Calculated properties

Q: What does DFT-PBEsol give for rutile TiO2?
A: The G_Hill is 112.1 GPa, the Hill Young's modulus E_H is 289.1 GPa, the elastic stiffness c11 is 278.1 GPa, the elastic stiffness c12 is 195.5 GPa, the elastic stiffness c13 is 162.1 GPa and the elastic stiffness c33 is 500.0 GPa.
Measurements on TiO2 (P42/mnm) find a shear modulus of 108.1 GPa (rutile, isotropic polycrystalline average), a Young's modulus of 273 GPa (density 4200 kg/m3, read from graph), a C11 of 271.43 GPa (rutile, single crystal, 298 K), a C12 of 177.96 GPa (rutile, single crystal, 298 K), a C13 of 149.57 GPa (rutile, single crystal, 298 K) and a C33 of 483.95 GPa (rutile, single crystal, 298 K).

Q: What does PET-OMAD-S (machine-learned potential) give for Al3Nb5 (space group I4/mcm, No. 140)?
A: The G_Hill is 70.14 GPa, the Hill Young's modulus E_H is 180.8 GPa, the elastic stiffness c11 is 266.0 GPa, the elastic stiffness c12 is 78.18 GPa, the elastic stiffness c13 is 84.90 GPa and the elastic stiffness c33 is 259.4 GPa.

Task: estimate the PET-OMat-S (machine-learned potential) result for Ag7Pd2 (space group P-31m, No. 162).
Answer: G_Hill 29.95 GPa, Hill Young's modulus E_H 81.74 GPa, elastic stiffness c11 150.8 GPa, elastic stiffness c12 79.76 GPa, elastic stiffness c13 71.25 GPa and elastic stiffness c33 161.3 GPa

Task: estimate the DFT-PBEsol result for Th2NBiO (space group I-4m2).
Answer: G_Hill 49.31 GPa, Hill Young's modulus E_H 127.3 GPa, elastic stiffness c11 210.3 GPa, elastic stiffness c12 54.31 GPa, elastic stiffness c13 61.94 GPa and elastic stiffness c33 146.1 GPa

Q: What does DFT-r2SCAN give for PbS (space group P63/mmc)?
A: The G_Hill is 27.44 GPa, the Hill Young's modulus E_H is 70.83 GPa, the elastic stiffness c11 is 77.60 GPa, the elastic stiffness c12 is 38.46 GPa, the elastic stiffness c13 is 42.53 GPa and the elastic stiffness c33 is 114.9 GPa.
In experiments on PbS (Fm-3m), the Young's modulus is 68.95 GPa (polycrystal, PECS sintered, resonant ultrasound spectroscopy). In experiments on PbS (cubic, Fm-3m), the shear modulus is 33 GPa (polycrystal, 293 K, isotropic average from single-crystal data).

Task: estimate the DFT-PBEsol result for AlO (space group Immm).
Answer: G_Hill 58.74 GPa, Hill Young's modulus E_H 147.9 GPa, Poisson's ratio (Hill) 0.259, polycrystalline longitudinal sound velocity 7.969 km s⁻¹, transverse elastic wave velocity in the polycrystal 4.543 km s⁻¹ and Θ_D (elastic) 647.1 K

Q: What does PET-OMat-S (machine-learned potential) give for CdCaCu4Si2Te8 (space group Amm2, No. 38)?
A: The G_Hill is 10.84 GPa, the Hill Young's modulus E_H is 30.10 GPa, the max. Γ phonon freq. (computed cell) is 351.2 cm^-1, the mixing enthalpy with respect to I-42m Cu2CaSiTe4 and I-42m Cu2CdSiTe4 is 6.688 meV atom⁻¹, the Poisson's ratio (Hill) is 0.388 and the polycrystalline longitudinal sound velocity is 3.368 km s⁻¹.

Q: What does EAM (force field) give for Co5Ni4Cu2Ag (space group Cm)?
A: The G_Hill is 54.09 GPa, the Hill Young's modulus E_H is 144.1 GPa, the max. Γ phonon freq. (computed cell) is 301.4 cm^-1, the Poisson's ratio (Hill) is 0.332, the polycrystalline longitudinal sound velocity is 4.899 km s⁻¹ and the transverse elastic wave velocity in the polycrystal is 2.456 km s⁻¹.

Task: estimate the MACE-MPA-0 (machine-learned potential) result for Pd2NiSi4 (space group C2/m, No. 12).
Answer: G_Hill 39.73 GPa, Hill Young's modulus E_H 108.3 GPa, max. Γ phonon freq. (computed cell) 395.6 cm^-1, mixing enthalpy with respect to C2/m Pd3Si4 and C2/m Ni3Si4 6.061 meV atom⁻¹, Poisson's ratio (Hill) 0.363 and polycrystalline longitudinal sound velocity 5.481 km s⁻¹

Task: estimate the DFT-HSE06 result for Cs4Pd2TeSe3 (space group Pm).
Answer: G_Hill 8.72 GPa, Hill Young's modulus E_H 23.32 GPa, Poisson's ratio (Hill) 0.337, polycrystalline longitudinal sound velocity 2.580 km s⁻¹, transverse elastic wave velocity in the polycrystal 1.280 km s⁻¹ and Θ_D (elastic) 131.2 K

Q: What does PET-OMat-S (machine-learned potential) give for Al5RuMn2 (space group Imm2, No. 44)?
A: The G_Hill is 64.56 GPa, the Hill Young's modulus E_H is 166.6 GPa, the max. Γ phonon freq. (computed cell) is 390.8 cm^-1, the mixing enthalpy with respect to P4/mmm Mn3Al5 and P4/mmm Ru3Al5 is 11.38 meV atom⁻¹, the Poisson's ratio (Hill) is 0.290 and the polycrystalline longitudinal sound velocity is 6.413 km s⁻¹.

Task: estimate the PET-MAD-S 1.6 (machine-learned potential) result for Zr6RuInSi (space group P-6).
Answer: G_Hill 42.65 GPa, Hill Young's modulus E_H 111.8 GPa, max. Γ phonon freq. (computed cell) 296.3 cm^-1, mixing enthalpy with respect to P-62m Zr6RuSi2 and P-62m Zr6RuIn2 -16.00 meV atom⁻¹, Poisson's ratio (Hill) 0.311 and polycrystalline longitudinal sound velocity 4.738 km s⁻¹

Q: What does DFT-PBEsol give for SnSi3 (space group Cm, No. 8)?
A: The G_Hill is 35.39 GPa, the Hill Young's modulus E_H is 89.64 GPa, the alloy formation energy referenced to the Cmcm phases of silicon and tin is 94.21 meV atom⁻¹, the Poisson's ratio (Hill) is 0.266, the empirically estimated Vickers hardness is 5.344 GPa and the polycrystalline longitudinal sound velocity is 5.768 km s⁻¹.

Task: estimate the AM05 result for Mg2C3 (space group Pnnm, No. 58).
Answer: G_Hill 45.42 GPa, Hill Young's modulus E_H 117.1 GPa, Poisson's ratio (Hill) 0.289, polycrystalline longitudinal sound velocity 8.267 km s⁻¹, transverse elastic wave velocity in the polycrystal 4.501 km s⁻¹ and Θ_D (elastic) 643.4 K

Task: estimate the MACE-MPA-0 (machine-learned potential) result for BaPt3As (space group Cmcm).
Answer: G_Hill 31.67 GPa, Hill Young's modulus E_H 86.85 GPa, Poisson's ratio (Hill) 0.371, polycrystalline longitudinal sound velocity 3.488 km s⁻¹, transverse elastic wave velocity in the polycrystal 1.579 km s⁻¹ and Θ_D (elastic) 192.6 K

Q: What does MACE-MPA-0 (machine-learned potential) give for Ga2Pt7Ba3 (space group C2/m, No. 12)?
A: The G_Hill is 38.75 GPa, the Hill Young's modulus E_H is 102.7 GPa, the elastic stiffness c11 is 152.6 GPa, the elastic stiffness c12 is 69.09 GPa, the elastic stiffness c13 is 67.08 GPa and the elastic stiffness c33 is 166.5 GPa.

Task: estimate the Stillinger-Weber (force field) result for HgZnTe2 (space group I-42d).
Answer: G_Hill 16.94 GPa, Hill Young's modulus E_H 45.40 GPa, elastic stiffness c11 64.37 GPa, elastic stiffness c12 36.72 GPa, elastic stiffness c13 39.28 GPa and elastic stiffness c33 66.07 GPa

Task: estimate the PET-OMat-S (machine-learned potential) result for Ag3CdCa4 (space group Im-3m, No. 229).
Answer: G_Hill 15.31 GPa, Hill Young's modulus E_H 39.88 GPa, max. Γ phonon freq. (computed cell) 183.4 cm^-1, mixing enthalpy with respect to Pm-3m CaAg and Pm-3m CaCd 16.24 meV atom⁻¹, Poisson's ratio (Hill) 0.302 and polycrystalline longitudinal sound velocity 3.408 km s⁻¹

Q: What does PET-OMAD-S (machine-learned potential) give for Mg12RhIn3 (space group P4/mmm)?
A: The G_Hill is 21.79 GPa, the Hill Young's modulus E_H is 55.96 GPa, the elastic stiffness c11 is 68.21 GPa, the elastic stiffness c12 is 29.92 GPa, the elastic stiffness c13 is 32.98 GPa and the elastic stiffness c33 is 60.56 GPa.

Q: What does Stillinger-Weber (force field) give for Cd3SSeTe (space group P63mc, No. 186)?
A: The G_Hill is 27.53 GPa, the Hill Young's modulus E_H is 69.79 GPa, the elastic stiffness c11 is 85.17 GPa, the elastic stiffness c12 is 31.83 GPa, the elastic stiffness c13 is 30.03 GPa and the elastic stiffness c33 is 96.82 GPa.

Task: estimate the MACE-MPA-0 (machine-learned potential) result for Ni2CuAg5Al2 (space group Pm).
Answer: G_Hill 30.66 GPa, Hill Young's modulus E_H 82.71 GPa, max. Γ phonon freq. (computed cell) 253.3 cm^-1, mixing enthalpy with respect to R3m NiCu3Al and R3m NiAg3Al 24.24 meV atom⁻¹, Poisson's ratio (Hill) 0.349 and polycrystalline longitudinal sound velocity 4.001 km s⁻¹

Task: estimate the PET-OMAD-S (machine-learned potential) result for Y2ScAu (space group Imm2).
Answer: G_Hill 30.04 GPa, Hill Young's modulus E_H 76.90 GPa, Poisson's ratio (Hill) 0.280, polycrystalline longitudinal sound velocity 3.729 km s⁻¹, transverse elastic wave velocity in the polycrystal 2.061 km s⁻¹ and Θ_D (elastic) 234.9 K

Task: estimate the SevenNet-l3i5 (machine-learned potential) result for InAgLaSr (space group F-43m, No. 216).
Answer: G_Hill 15.03 GPa, Hill Young's modulus E_H 40.06 GPa, elastic stiffness c11 56.41 GPa, elastic stiffness c12 31.67 GPa, elastic stiffness c44 17.12 GPa and Poisson's ratio (Hill) 0.333

Task: estimate the DFT-PBEsol result for Ni2CaO5 (space group Pmmn, No. 59) (remark: doubtful).
Answer: G_Hill 28.72 GPa, Hill Young's modulus E_H 78.40 GPa, Poisson's ratio (Hill) 0.365, polycrystalline longitudinal sound velocity 5.890 km s⁻¹, transverse elastic wave velocity in the polycrystal 2.717 km s⁻¹ and Θ_D (elastic) 390.9 K